First-principles data

We ran r²SCAN on MnW4V5 (space group P4/mmm, no. 123) and found that its field gradient Vzz (Mn) is -2.72 ×10²¹ V/m², its field gradient's asymmetry (Mn) is 0.00, its quadrupole coupling size (Mn) is 21.7 MHz and its highest NQR line (Mn) is 6.52 MHz.
When Ga2K2As2O7 (space group Imm2, no. 44) is calculated with r²SCAN, the field gradient Vzz (Ga) is -2.78 ×10²¹ V/m², the field gradient's asymmetry (Ga) is 0.72, the quadrupole coupling size (Ga) is 11.5 MHz, the highest NQR line (Ga) is 6.22 MHz, the field gradient Vzz (As) is -24.6 ×10²¹ V/m² and the field gradient's asymmetry (As) is 0.12.
We ran r²SCAN on SnZnNi4 (space group C2/m, no. 12) and found that its field gradient Vzz (Zn) is 3.94 ×10²¹ V/m², its field gradient's asymmetry (Zn) is 0.04, its quadrupole coupling size (Zn) is 11.6 MHz, its highest NQR line (Zn) is 3.49 MHz, its field gradient Vzz (Sn) is 7.57 ×10²¹ V/m² and its field gradient's asymmetry (Sn) is 0.80.
We ran r2SCAN+U on CrAl2O5 (space group C2/c, no. 15) and found that its field gradient Vzz (Al) is 0.79 ×10²¹ V/m², its field gradient's asymmetry (Al) is 0.58, its quadrupole coupling size (Al) is 2.79 MHz, its highest NQR line (Al) is 0.791 MHz, its field gradient Vzz (Cr) is 8.48 ×10²¹ V/m² and its field gradient's asymmetry (Cr) is 0.67.
We ran r2SCAN+rVV10 on PtLiI4 (space group P21/c, no. 14) and found that its field gradient Vzz (Li) is 0.02 ×10²¹ V/m², its field gradient's asymmetry (Li) is 0.51, its quadrupole coupling size (Li) is 0.019 MHz and its highest NQR line (Li) is 0.010 MHz.
We ran r²SCAN on YLi5S4 (space group Immm, no. 71) and found that its field gradient Vzz (Y) is -2.90 ×10²¹ V/m² and its field gradient's asymmetry (Y) is 0.98.
When Cr3AlFeMgO8 (space group P1, no. 1) is calculated with r2SCAN+U, the field gradient Vzz (Al) is -0.56 ×10²¹ V/m², the field gradient's asymmetry (Al) is 0.42, the quadrupole coupling size (Al) is 2.00 MHz and the highest NQR line (Al) is 0.580 MHz.
When Cr3WHf2 (space group R-3m, no. 166) is calculated with r²SCAN, the field gradient Vzz (Hf) is 4.07 ×10²¹ V/m², the field gradient's asymmetry (Hf) is 0.26, the quadrupole coupling size (Hf) is 332 MHz, the highest NQR line (Hf) is 70.6 MHz, the field gradient Vzz (Cr) is -2.25 ×10²¹ V/m² and the field gradient's asymmetry (Cr) is 0.13.
We ran r2SCAN+rVV10 on Hg2AgCsCl6 (space group C2/c, no. 15) and found that its field gradient Vzz (Cs) is 4.10 ×10²¹ V/m², its field gradient's asymmetry (Cs) is 0.54, its quadrupole coupling size (Cs) is 0.340 MHz, its highest NQR line (Cs) is 0.071 MHz, its field gradient Vzz (Ag) is -15.9 ×10²¹ V/m² and its field gradient's asymmetry (Ag) is 0.16.
When NpInPbBr6 (space group P-31c, no. 163) is calculated with r2SCAN+U, the field gradient Vzz (Pb) is 3.90 ×10²¹ V/m², the field gradient's asymmetry (Pb) is 0.00, the field gradient Vzz (In) is 0.50 ×10²¹ V/m², the field gradient's asymmetry (In) is 0.00, the quadrupole coupling size (In) is 9.38 MHz and the highest NQR line (In) is 1.56 MHz.
We ran r2SCAN+U on MnMgLa2Sr2O8 (space group C2/m, no. 12) and found that its field gradient Vzz (Mg) is 2.99 ×10²¹ V/m², its field gradient's asymmetry (Mg) is 0.90, its quadrupole coupling size (Mg) is 14.4 MHz, its highest NQR line (Mg) is 3.86 MHz, its field gradient Vzz (Mn) is 4.64 ×10²¹ V/m² and its field gradient's asymmetry (Mn) is 0.63.
When ZnPt2Pd5 (space group Pbam, no. 55) is calculated with r²SCAN, the field gradient Vzz (Zn) is 0.68 ×10²¹ V/m², the field gradient's asymmetry (Zn) is 0.30, the quadrupole coupling size (Zn) is 2.00 MHz and the highest NQR line (Zn) is 0.591 MHz.
When Sc3Pd2Ga9 (space group Immm) is calculated with r²SCAN, the field gradient Vzz (Pd) is 2.25 ×10²¹ V/m², the field gradient's asymmetry (Pd) is 0.41, the quadrupole coupling size (Pd) is 35.9 MHz and the highest NQR line (Pd) is 10.5 MHz.
When Co6LaAs4 (space group P-6m2, no. 187) is calculated with r²SCAN, the field gradient Vzz (La) is -6.69 ×10²¹ V/m², the field gradient's asymmetry (La) is 0.02, the quadrupole coupling size (La) is 33.3 MHz and the highest NQR line (La) is 7.14 MHz.
When AgTaP2O8 (space group C2/m, no. 12) is calculated with r²SCAN, the field gradient Vzz (Ag) is -17.9 ×10²¹ V/m², the field gradient's asymmetry (Ag) is 0.00, the field gradient Vzz (Ta) is 7.30 ×10²¹ V/m², the field gradient's asymmetry (Ta) is 0.55, the quadrupole coupling size (Ta) is 560 MHz and the highest NQR line (Ta) is 116 MHz.
We ran r2SCAN+rVV10 on FrBaTaS4 (space group P21/m) and found that its field gradient Vzz (Fr) is 9.52 ×10²¹ V/m², its field gradient's asymmetry (Fr) is 0.05, its field gradient Vzz (Ba) is -7.92 ×10²¹ V/m², its field gradient's asymmetry (Ba) is 0.73, its quadrupole coupling size (Ba) is 45.2 MHz and its highest NQR line (Ba) is 24.5 MHz.
When Y2MgInC (space group P4/mmm) is calculated with r²SCAN, the field gradient Vzz (In) is -3.84 ×10²¹ V/m², the field gradient's asymmetry (In) is 0.00, the quadrupole coupling size (In) is 71.7 MHz, the highest NQR line (In) is 12.0 MHz, the field gradient Vzz (C) is 2.16 ×10²¹ V/m² and the field gradient's asymmetry (C) is 0.00.
We ran r²SCAN on pyrochlore cadmium pyrotantalate and found that its field gradient Vzz (Cd) is -16.7 ×10²¹ V/m², its field gradient's asymmetry (Cd) is 0.00, its field gradient Vzz (Ta) is 7.89 ×10²¹ V/m², its field gradient's asymmetry (Ta) is 0.00, its quadrupole coupling size (Ta) is 605 MHz and its highest NQR line (Ta) is 130 MHz.
When MoInZnF6 (space group P312, no. 149) is calculated with r2SCAN+U, the field gradient Vzz (F) is -6.99 ×10²¹ V/m² and the field gradient's asymmetry (F) is 0.73.
When C2H6ClNO4S2 (space group P21/c, no. 14) is calculated with r2SCAN+rVV10, the field gradient Vzz (N) is -13.9 ×10²¹ V/m², the field gradient's asymmetry (N) is 0.44, the quadrupole coupling size (N) is 6.86 MHz, the highest NQR line (N) is 5.90 MHz, the field gradient Vzz (Cl) is 55.1 ×10²¹ V/m² and the field gradient's asymmetry (Cl) is 0.06.
When GaFeY2 (space group P4/mmm, no. 123) is calculated with r²SCAN, the field gradient Vzz (Y) is -0.64 ×10²¹ V/m², the field gradient's asymmetry (Y) is 0.00, the field gradient Vzz (Fe) is -7.47 ×10²¹ V/m², the field gradient's asymmetry (Fe) is 0.00, the field gradient Vzz (Ga) is -4.64 ×10²¹ V/m² and the field gradient's asymmetry (Ga) is 0.00.
We ran r2SCAN+rVV10 on Ag3PSe4 (space group I-42m, no. 121) and found that its field gradient Vzz (P) is 0.054 ×10²¹ V/m², its field gradient's asymmetry (P) is 0.00, its field gradient Vzz (Se) is 43.5 ×10²¹ V/m² and its field gradient's asymmetry (Se) is 0.04.
We ran r2SCAN+rVV10 on LaKPo2 (space group R-3m, no. 166) and found that its field gradient Vzz (K) is -0.52 ×10²¹ V/m², its field gradient's asymmetry (K) is 0.00, its quadrupole coupling size (K) is 0.756 MHz, its highest NQR line (K) is 0.378 MHz, its field gradient Vzz (La) is 1.09 ×10²¹ V/m² and its field gradient's asymmetry (La) is 0.00.
When C14H11CrNO2 (space group P-1, no. 2) is calculated with r2SCAN+rVV10, the field gradient Vzz (N) is -5.88 ×10²¹ V/m², the field gradient's asymmetry (N) is 0.16, the quadrupole coupling size (N) is 2.91 MHz, the highest NQR line (N) is 2.30 MHz, the field gradient Vzz (Cr) is 5.57 ×10²¹ V/m² and the field gradient's asymmetry (Cr) is 0.26.
We ran r²SCAN on Ca3PdAl3 (space group C2/m) and found that its field gradient Vzz (Pd) is -5.40 ×10²¹ V/m², its field gradient's asymmetry (Pd) is 0.28, its quadrupole coupling size (Pd) is 86.1 MHz and its highest NQR line (Pd) is 25.4 MHz.
When CuAg2I3 (space group Cmc21, no. 36) is calculated with r2SCAN+rVV10, the field gradient Vzz (Ag) is -0.40 ×10²¹ V/m², the field gradient's asymmetry (Ag) is 0.76, the field gradient Vzz (Cu) is -0.162 ×10²¹ V/m², the field gradient's asymmetry (Cu) is 0.98, the quadrupole coupling size (Cu) is 0.863 MHz and the highest NQR line (Cu) is 0.496 MHz.
When BaSrSb4 (space group Pm) is calculated with r2SCAN+rVV10, the field gradient Vzz (Ba) is 2.82 ×10²¹ V/m², the field gradient's asymmetry (Ba) is 0.38, the quadrupole coupling size (Ba) is 16.1 MHz, the highest NQR line (Ba) is 8.24 MHz, the field gradient Vzz (Sr) is 1.83 ×10²¹ V/m² and the field gradient's asymmetry (Sr) is 0.13.
When BiSn3Pt4Ca2 (space group P-4m2, no. 115) is calculated with r²SCAN, the field gradient Vzz (Ca) is 0.40 ×10²¹ V/m², the field gradient's asymmetry (Ca) is 0.87, the quadrupole coupling size (Ca) is 0.397 MHz, the highest NQR line (Ca) is 0.078 MHz, the field gradient Vzz (Bi) is -29.3 ×10²¹ V/m² and the field gradient's asymmetry (Bi) is 0.00.
We ran r²SCAN on Y2MgPd4Ga3 (space group P-4m2) and found that its field gradient Vzz (Y) is 3.66 ×10²¹ V/m², its field gradient's asymmetry (Y) is 0.28, its field gradient Vzz (Mg) is -0.77 ×10²¹ V/m², its field gradient's asymmetry (Mg) is 0.00, its quadrupole coupling size (Mg) is 3.72 MHz and its highest NQR line (Mg) is 1.11 MHz.
We ran r²SCAN on Ag3Ga2Sn (space group Cmcm) and found that its field gradient Vzz (Ga) is -6.64 ×10²¹ V/m², its field gradient's asymmetry (Ga) is 0.47, its quadrupole coupling size (Ga) is 27.5 MHz, its highest NQR line (Ga) is 14.2 MHz, its field gradient Vzz (Sn) is -8.20 ×10²¹ V/m² and its field gradient's asymmetry (Sn) is 0.45.
We ran r²SCAN on Zr3RhPd2Zn3 (space group P-62m) and found that its field gradient Vzz (Zr) is -2.34 ×10²¹ V/m², its field gradient's asymmetry (Zr) is 0.68, its quadrupole coupling size (Zr) is 9.95 MHz, its highest NQR line (Zr) is 2.77 MHz, its field gradient Vzz (Rh) is 7.28 ×10²¹ V/m² and its field gradient's asymmetry (Rh) is 0.00.
When In2LaCsBr6 (space group R3, no. 146) is calculated with r2SCAN+rVV10, the field gradient Vzz (Cs) is 6.38 ×10²¹ V/m², the field gradient's asymmetry (Cs) is 0.00, the quadrupole coupling size (Cs) is 0.529 MHz, the highest NQR line (Cs) is 0.113 MHz, the field gradient Vzz (La) is 0.85 ×10²¹ V/m² and the field gradient's asymmetry (La) is 0.00.